Computed values

compound & space group & theory & lowest optical phonon at the zone centre (negative if imaginary) [cm⁻¹] \\
\hline
Cs$_{2}$KPdCl$_{5}$F & Cm & GGA-PBEsol & 37.57 \\